MS0 run on SnIr2U2 (No. 127) finished: net magnetic moment μ = 0.35 μ_B/atom